Computed values

## orthorhombic BaSrPdAg in Pmmn, (0 0 1) slab
r2SCAN meta-GGA results
WF: 2.00 eV

## rhombohedral YMo₆As₂S₆ in R3̄
a learned potential, on a structure that the potential relaxed and DFT didn't results
volume of the MLFF-optimized structure without DFT optimization: 17.89 Å³ per atom
ΔE_f with both energy and relaxation from an ML potential instead of DFT: -0.737 eV atom⁻¹
MLIP energy above competing phases (MLIP-relaxed structure, no DFT relaxation): 193 meV atom⁻¹

## arsenic-doped ZnTe with a dopant concentration of 10^18 cm⁻³, grown at 1000 °C and anion share 0.66
r2SCAN results
remark: in holes, at the solubility limit
log10 of the doping limit in cm⁻³: 20.04

## cubic Pb₃Bi in Pm3̄m, (1 1 0) slab
r2SCAN+rVV10 results
E_surf: 0.47 J/m²

## orthorhombic YScS₃ in Pnma, H interstitial (Hᵢ)
the study of a defect (r2SCAN, against HSE06's band edges) results
energy of formation of the defect with the Fermi energy at the gap centre, in the growth limit that favours it: 1.40 eV

## MOS stack (gate TiN, dielectric 2.1 nm HfO₂, IL 0.5 nm SiO₂) with 1 N at the O plane, 4 Hf at the contact plane and 2 of the sites in the second plane unoccupied
DFT (PBE) results
work of separation (WoS): 4.98 J/m²

## triclinic ThSn(PO₄)₂ in P1̄
r2SCAN meta-GGA results
theoretical density: 5.79 g/cm^3
decomposition energy (negative if stable): 5 meV atom⁻¹
energy of cohesion: 5.97 eV atom⁻¹

## arsenic-doped WSe₂ with a dopant concentration of 10^17.5 cm⁻³, grown at 1025 °C and anion share 0.35
r2SCAN results
remark: in holes, at the solubility limit
log10 of the doping limit in cm⁻³: 19.74